## fluorinated (001) surface of monoclinic HfO2 with 7.6 bridging F per nm², recoil ejection of O from the surface, kick 25° from the outward normal at a random open azimuth to the O atom with 2 O-Hf bonds to the surface, 0.21 Å below the highest atom, 1.06 nm² cell at 0 K, single trajectory after a 13.11 eV recoil
r²SCAN molecular dynamics results
maximum attractive force on the departing O atom: 6.40 eV/Å
vertical rise Δz of O at maximum force: 0.88 Å
trajectory angle to the surface normal upon detachment of the oxygen: 61 deg
lateral KE of the ejected O as it comes clear: 2.15 eV
lattice kinetic energy as the departing O atom clears the slab: 0.40 eV
displacement of the most displaced slab atom as the oxygen atom clears the surface: 0.23 Å